Simulation summary

Hf2Ti2CN3 (P-3m1), on the lattice of Hf2Zr2CN3 / PBEsol+DMFT / max. long-lived d moment (PM state) 0.084 Bohr magnetons / highest instantaneous on-site magnetic moment of the d electrons 1.405 Bohr magnetons / quasiparticle mass renormalization 1.118
intermetallic Hf4PtPd (P4/mmm, No. 123) / PBEsol+DMFT / max. long-lived d moment (PM state) 0.015 Bohr magnetons / highest instantaneous on-site magnetic moment of the d electrons 0.808 Bohr magnetons / quasiparticle mass renormalization 1.004
yttrium titanium germanide YTiGe (P4/nmm, No. 129) / PBEsol+DMFT / max. long-lived d moment (PM state) 0.335 Bohr magnetons / highest instantaneous on-site magnetic moment of the d electrons 1.664 Bohr magnetons / quasiparticle mass renormalization 1.242
indium niobium telluride In3NbTe2 (I4/mmm, No. 139) / PBEsol+DMFT / max. long-lived d moment (PM state) 0.692 Bohr magnetons / highest instantaneous on-site magnetic moment of the d electrons 1.912 Bohr magnetons / quasiparticle mass renormalization 1.258
Ti2GeN (P63/mmc) / PBEsol+DMFT / max. long-lived d moment (PM state) 0.095 Bohr magnetons / highest instantaneous on-site magnetic moment of the d electrons 1.560 Bohr magnetons / quasiparticle mass renormalization 1.171
potassium rhodium fluoride KRhF6 (R-3, No. 148), at 5 GPa / PBEsol+DMFT / max. long-lived d moment (PM state) 1.663 Bohr magnetons / highest instantaneous on-site magnetic moment of the d electrons 2.026 Bohr magnetons
zinc ruthenium arsenide ZnRuAs (P-62m, No. 189) / PBEsol+DMFT / max. long-lived d moment (PM state) 0.067 Bohr magnetons / highest instantaneous on-site magnetic moment of the d electrons 1.422 Bohr magnetons / quasiparticle mass renormalization 1.113
Co2Sn3Pb (Fmm2) / PBEsol+DMFT / max. long-lived d moment (PM state) 0.223 Bohr magnetons / highest instantaneous on-site magnetic moment of the d electrons 1.412 Bohr magnetons / quasiparticle mass renormalization 1.411
V2NSb (P63/mmc, No. 194), on the lattice of V2NAs / PBEsol+DMFT / max. long-lived d moment (PM state) 0.310 Bohr magnetons / highest instantaneous on-site magnetic moment of the d electrons 1.809 Bohr magnetons / quasiparticle mass renormalization 1.353
TiN (titanium mononitride) / PBEsol+DMFT / max. long-lived d moment (PM state) 0.097 Bohr magnetons / highest instantaneous on-site magnetic moment of the d electrons 1.426 Bohr magnetons / quasiparticle mass renormalization 1.183
FeCuC5N6O (I4mm, No. 107), -2.4% biaxial strain in the (001) plane / PBEsol+DMFT / max. long-lived d moment (PM state) 0.702 Bohr magnetons / highest instantaneous on-site magnetic moment of the d electrons 1.521 Bohr magnetons
intermetallic CrCu5 (P4/mmm, No. 123) / PBEsol+DMFT (remark: not the ground state) / max. long-lived d moment (PM state) 0.967 Bohr magnetons / highest instantaneous on-site magnetic moment of the d electrons 2.337 Bohr magnetons / quasiparticle mass renormalization 1.573